Computed values

Ba2Pt3Zn6 (P-62m), (10-10) surface, 6.8 Å film
functional: DFT (r2SCAN)
workfunction: 2.63 eV

TiSnPt2Se8 (P3m1)
functional: BEEF-vdW
DOS near E_F (about ±0.4 eV): 0.239 states/eV per atom

PdRb2F3Cl (Amm2, #38), neutral chlorine vacancy, 28-atom supercell
functional: hybrid DFT (HSE06)
calculated energy gap between occupied and unoccupied states: 2.712 eV
cell spin magnetic moment: 1 Bohr magnetons
largest atomic spin magnetic moment: 0.691 Bohr magnetons

In2Au3Pd4 (C2/m, #12)
functional: MVS
DOS near E_F (about ±0.2 eV): 0.292 states/eV per atom

RhWTi2 (P4/mmm, #123)
functional: DFT (PBEsol)
remark: without LO-TO splitting
maximum zone-center phonon frequency (no LO-TO splitting): 322 cm⁻¹

TcCaF6 (Fm-3m, #225), (110) facet, thickness t = 8.8 Å
functional: mBEEF
remark: doubtful: it includes the strain energy of another functional's geometry
E_surf: 0.49 J m⁻²

Sc4Sb3Se (Cmmm), neutral Sb-on-Sc antisite (next to 4 Sb and 2 Se), 32-atom cell, from the pure elements
functional: DFT (PBEsol)
formation energy: 3.17 eV

Al2Ga4AsSb5 (P1, #1), neutral gallium-on-aluminum antisite (next to 4 Sb), supercell size: 36 atoms, reference: pure elements
functional: DFT (PBEsol)
formation energy: -0.03 eV

InZnGeAs3 (Cm, #8), copper substituting for zinc, 1/6 substitution
functional: DFT (PBEsol)
DOS near E_F (about ±0.4 eV): 0.153 states/eV per atom

wurtzite CdSe, (10-10) facet, thickness t = 3.7 Å
functional: vdW-DF2
conduction band minimum below the vacuum level: 4.03 eV
experiment: CdSe (wurtzite, P63mc): electron affinity = 4.95 eV (300 K)

Ti2C (Fd-3m, #227), yttrium substituting for titanium, dopant: Y, 12.5%
functional: DFT (r2SCAN)
lattice parameter along the a axis: 8.827 angstrom
average distance from the impurity site to the 3 nearest atoms: 2.407 angstrom
volume change per atom: 7.348 %

Ni5PtCoFe (P4/mmm, #123), neutral iron vacancy, supercell size: 32 atoms, reference: pure elements
functional: DFT (r2SCAN)
remark: doubtful: it includes the strain energy of another functional's geometry
formation energy: 2.13 eV